With evGW0@r2SCAN, we obtain for ordered In0.25Al0.75As0.75P0.25 in Pm, No. 6 a computed bandgap energy of 1.87 eV.